Task: estimate the B2GP-PLYP-D3(BJ)//ωB97X-D3(BJ) result for gaseous CoH(CO)2 (name: dicarbonylhydridocobalt) (remark: the singlet is spin-contaminated, so the true gap may differ much).
Answer: S–T gap E_singlet − E_triplet (without ZPVE) 0.43 eV

Task: estimate the r2SCAN-D4//ωB97X-D3(BJ) result for gaseous Ta(NH2)2⁺ (triplet, cation of: diamidotantalum) (remark: the singlet is spin-contaminated, so the true gap may differ much; a ground state's spin is unsure).
Answer: S–T gap E_singlet − E_triplet (without ZPVE) 0.09 eV

Q: What does PBE0-D3(BJ)//ωB97X-D3(BJ) give for gaseous Nb(NH2)2⁻ (triplet, anion of: diamidoniobium) (remark: the singlet is spin-contaminated, so the true gap is probably about twice this)?
A: The S–T gap E_singlet − E_triplet (without ZPVE) is 0.29 eV.

Task: estimate the B2GP-PLYP-D3(BJ)//ωB97X-D3(BJ) result for gaseous ReCl4⁺ (triplet, cation of: rhenium tetrachloride) (remark: the singlet is spin-contaminated, so the true gap is probably about twice this).
Answer: S–T gap E_singlet − E_triplet (without ZPVE) 0.26 eV

Q: What does r2SCAN-D4//ωB97X-D3(BJ) give for gaseous TiOCl⁻ (triplet, anion of: chlorooxotitanium) (remark: the singlet is spin-contaminated, so the true gap is probably about twice this)?
A: The S–T gap E_singlet − E_triplet (without ZPVE) is 0.19 eV.

Q: What does ωB97M-V//ωB97X-D3(BJ) give for gaseous ZrH⁻ (triplet, anion of: zirconium monohydride) (remark: the singlet is spin-contaminated, so the true gap is probably about twice this)?
A: The S–T gap E_singlet − E_triplet (without ZPVE) is 0.29 eV.

Task: estimate the r2SCAN-D4//ωB97X-D3(BJ) result for gaseous SbOF2⁺ (triplet, cation of: difluorooxoantimony) (remark: a ground state's spin is unsure).
Answer: S–T gap E_singlet − E_triplet (without ZPVE) -0.13 eV

Task: estimate the B2GP-PLYP-D3(BJ)//ωB97X-D3(BJ) result for gaseous TaHCl2 (name: dichlorohydridotantalum) (remark: the singlet is spin-contaminated, so the true gap is probably about twice this).
Answer: S–T gap E_singlet − E_triplet (without ZPVE) 0.20 eV

Task: estimate the B2GP-PLYP-D3(BJ)//ωB97X-D3(BJ) result for gaseous MoMeCl3 (name: trichloro(methyl)molybdenum) (remark: the singlet is spin-contaminated, so the true gap is probably about twice this).
Answer: S–T gap E_singlet − E_triplet (without ZPVE) 0.38 eV

Task: estimate the B2GP-PLYP-D3(BJ)//ωB97X-D3(BJ) result for gaseous RhCp(thf) (name: (cyclopentadienyl)(tetrahydrofuran)rhodium) (remark: the singlet is spin-contaminated, so the true gap is probably about twice this).
Answer: S–T gap E_singlet − E_triplet (without ZPVE) 0.26 eV

Task: estimate the ωB97M-V//ωB97X-D3(BJ) result for gaseous Nb(NMe2)2⁺ (triplet, cation of: bis(dimethylamido)niobium) (remark: the singlet is spin-contaminated, so the true gap is probably about twice this).
Answer: S–T gap E_singlet − E_triplet (without ZPVE) 0.23 eV

Q: What does PBE0-D3(BJ)//ωB97X-D3(BJ) give for gaseous RuF(CO)⁺ (triplet, cation of: carbonylfluororuthenium) (remark: the singlet is spin-contaminated, so the true gap is probably about twice this; a ground state's spin is unsure)?
A: The S–T gap E_singlet − E_triplet (without ZPVE) is 0.37 eV.

Task: estimate the r2SCAN-D4//ωB97X-D3(BJ) result for gaseous MoHCl3 (name: trichlorohydridomolybdenum) (remark: the singlet is spin-contaminated, so the true gap is probably about twice this).
Answer: S–T gap E_singlet − E_triplet (without ZPVE) 0.40 eV

Task: estimate the ωB97M-V//ωB97X-D3(BJ) result for gaseous Ir(OH)2⁻ (triplet, anion of: dihydroxoiridium) (remark: the singlet is spin-contaminated, so the true gap is probably about twice this).
Answer: S–T gap E_singlet − E_triplet (without ZPVE) 0.26 eV

Q: What does PBE0-D3(BJ)//ωB97X-D3(BJ) give for gaseous Hf(MeCp)⁻ (triplet, anion of: (methylcyclopentadienyl)hafnium) (remark: a ground state's spin is unsure; more diffuse functions might bind the anion more)?
A: The S–T gap E_singlet − E_triplet (without ZPVE) is 0.26 eV.

Q: What does PBE0-D3(BJ)//ωB97X-D3(BJ) give for gaseous ZrH3⁻ (triplet, anion of: zirconium trihydride) (remark: the singlet is spin-contaminated, so the true gap may differ much; a ground state's spin is unsure)?
A: The S–T gap E_singlet − E_triplet (without ZPVE) is 0.11 eV.

Task: estimate the r2SCAN-D4//ωB97X-D3(BJ) result for gaseous Zn(NEt2)⁺ (triplet, cation of: (diethylamido)zinc) (remark: the singlet is spin-contaminated, so the true gap is probably about twice this; the ion is at best metastable).
Answer: S–T gap E_singlet − E_triplet (without ZPVE) 0.05 eV

Task: estimate the PBE0-D3(BJ)//ωB97X-D3(BJ) result for gaseous TaCl(NH2)⁺ (triplet, cation of: amidochlorotantalum) (remark: the singlet is spin-contaminated, so the true gap is probably about twice this; a ground state's spin is unsure).
Answer: S–T gap E_singlet − E_triplet (without ZPVE) 0.14 eV

Task: estimate the r2SCAN-D4//ωB97X-D3(BJ) result for gaseous TiOI⁻ (triplet, anion of: iodooxotitanium) (remark: the singlet is spin-contaminated, so the true gap is probably about twice this).
Answer: S–T gap E_singlet − E_triplet (without ZPVE) 0.25 eV

Q: What does r2SCAN-D4//ωB97X-D3(BJ) give for gaseous Ru(NMe2)⁻ (triplet, anion of: (dimethylamido)ruthenium) (remark: the singlet is spin-contaminated, so the true gap is probably about twice this)?
A: The S–T gap E_singlet − E_triplet (without ZPVE) is 0.33 eV.

Q: What does ωB97M-V//ωB97X-D3(BJ) give for gaseous Ta(NEtMe) (name: (ethylmethylamido)tantalum) (remark: the singlet is spin-contaminated, so the true gap is probably about twice this)?
A: The S–T gap E_singlet − E_triplet (without ZPVE) is 0.32 eV.

Task: estimate the PBE0-D3(BJ)//ωB97X-D3(BJ) result for gaseous IrCl(PF3) (name: chloro(trifluorophosphine)iridium) (remark: the singlet is spin-contaminated, so the true gap may differ much).
Answer: S–T gap E_singlet − E_triplet (without ZPVE) 0.21 eV

Q: What does B2GP-PLYP-D3(BJ)//ωB97X-D3(BJ) give for gaseous Zr(MeCp)⁻ (triplet, anion of: (methylcyclopentadienyl)zirconium) (remark: the singlet is spin-contaminated, so the true gap is probably about twice this)?
A: The S–T gap E_singlet − E_triplet (without ZPVE) is 0.34 eV.

Task: estimate the PBE0-D3(BJ)//ωB97X-D3(BJ) result for gaseous Re(OH)4⁻ (triplet, anion of: tetrahydroxorhenium) (remark: the singlet is spin-contaminated, so the true gap is probably about twice this; a ground state's spin is unsure).
Answer: S–T gap E_singlet − E_triplet (without ZPVE) 0.26 eV

Q: What does B2GP-PLYP-D3(BJ)//ωB97X-D3(BJ) give for gaseous Ni(NMe2)2 (name: bis(dimethylamido)nickel) (remark: the singlet is spin-contaminated, so the true gap may differ much; a ground state's spin is unsure)?
A: The S–T gap E_singlet − E_triplet (without ZPVE) is 0.26 eV.

Task: estimate the PBE0-D3(BJ)//ωB97X-D3(BJ) result for gaseous Ni(NH2)2 (name: diamidonickel) (remark: the singlet is spin-contaminated, so the true gap may differ much).
Answer: S–T gap E_singlet − E_triplet (without ZPVE) 0.29 eV

Task: estimate the B2GP-PLYP-D3(BJ)//ωB97X-D3(BJ) result for gaseous NiMe⁺ (triplet, cation of: methylnickel) (remark: the singlet is spin-contaminated, so the true gap is probably about twice this).
Answer: S–T gap E_singlet − E_triplet (without ZPVE) 0.02 eV

Task: estimate the r2SCAN-D4//ωB97X-D3(BJ) result for gaseous TaF2⁻ (triplet, anion of: tantalum difluoride) (remark: the singlet is spin-contaminated, so the true gap is probably about twice this; a ground state's spin is unsure).
Answer: S–T gap E_singlet − E_triplet (without ZPVE) -0.10 eV

Task: estimate the B2GP-PLYP-D3(BJ)//ωB97X-D3(BJ) result for gaseous NiH2 (name: nickel dihydride) (remark: a ground state's spin is unsure).
Answer: S–T gap E_singlet − E_triplet (without ZPVE) -0.54 eV

Task: estimate the B2GP-PLYP-D3(BJ)//ωB97X-D3(BJ) result for gaseous PtO3 (name: platinum trioxide) (remark: the singlet is spin-contaminated, so the true gap is probably about twice this).
Answer: S–T gap E_singlet − E_triplet (without ZPVE) 1.01 eV

Task: estimate the ωB97M-V//ωB97X-D3(BJ) result for gaseous IrCp(N2) (name: (cyclopentadienyl)(dinitrogen)iridium) (remark: the singlet is spin-contaminated, so the true gap is probably about twice this).
Answer: S–T gap E_singlet − E_triplet (without ZPVE) 0.18 eV

Task: estimate the PBE0-D3(BJ)//ωB97X-D3(BJ) result for gaseous Zr(OEt)⁺ (triplet, cation of: ethoxozirconium) (remark: the singlet is spin-contaminated, so the true gap is probably about twice this).
Answer: S–T gap E_singlet − E_triplet (without ZPVE) 0.23 eV